Simulation summary

orthorhombic GeTi3 (space group Cmcm)
functional: MACE-MPA-0 (machine-learned potential)
incompressibility: 139 GPa

monoclinic Ag6Mg5Pb (space group C2/m)
functional: PBEsol
DOS near EF (about ±0.4 eV): 0.274 states/eV per atom

monoclinic Ag3BiSe4 (space group C2/m), S at the Se position (next to 4 Ag and 2 Bi), 1 in 16
functional: PET-MAD-S 1.6 (machine-learned potential)
ΔE_sub: 0.04 eV

tetragonal AlCr (space group P4/nmm)
functional: LDA
DOS near EF (about ±0.4 eV): 0.595 states/eV per atom

triclinic copper niobate (100) (space group P-1), 14.6 Å film
functional: HSE06
remark: not the ground state
surface energy σ: 0.74 J/m2

Sc5Ru4In (space group P4/mmm), (110) surface, 4.5 Å film
functional: PBEsol
workfunction: 3.57 eV

Mg3Sc4Ru (space group P4/mmm), (110) surface, 6.8 Å film
functional: HSE06
DOS near EF (about ±0.2 eV): 0.733 states/eV per atom

CsRbBi2S4 (space group C2), (100) surface, 11.8 Å film
functional: r2SCAN
surface energy σ: 0.24 J/m2

trigonal ordered Mg0.25Cd0.25Hg0.5Se (space group P3m1), neutral O interstitial, 32-atom cell, from the pure elements
functional: PBEsol
formation enthalpy: -0.93 eV

BaAg2Sn2 (space group I4/mmm), La substituting for Ba, 1 in 5
functional: HSE06
DOS near EF (about ±0.4 eV): 0.319 states/eV per atom

rhombohedral ordered In0.2Ga0.8As0.2Sb0.8 (space group R3m)
functional: PBEsol
DOS near EF (about ±0.2 eV): 0.045 states/eV per atom
G_VRH: 28.18 GPa
E_Hill: 71.46 GPa
elastic constant C11: 91.16 GPa
elastic constant C12: 32.92 GPa
elastic constant C13: 27.42 GPa

monoclinic CrMnSe4 (space group P2/m), two-dimensional structure, 2 layers
functional: HSE06
calculated energy gap: 0.00 eV